Simulation summary

SiO$_{2}$ on Si$_{0.75}$Ge$_{0.25}$(001) pseudomorphic to Si, Si dangling bond (backed by two Si and one Ge, a model of the Pb1 centre) near the interface, 1.0 Å into the Si0.75Ge0.25 from interface 1, total charge 0, reaction: Si-Cl + H2O → Si-OH + HCl by HISS (remark: one path at one site in one model; not checked against measurements) → E$_{a}$,fwd 1.30 eV, back-reaction barrier, E$_{b}$,rev 0.76 eV, ΔE$_{rxn}$ 0.55 eV
vacant O site near the amorphous HfO$_{2}$/monolayer WS$_{2}$ interface, 6.1 Å into the amorphous HfO2 from interface 1, total charge 0, reaction: the O vacancy + H2 → 2 H on its cations by HSE06+D3(BJ) (remark: one path at one site in one model; the H2 is bound to the site; not checked against measurements) → E$_{a}$,fwd 0.12 eV, back-reaction barrier, E$_{b}$,rev 1.67 eV, ΔE$_{rxn}$ -1.56 eV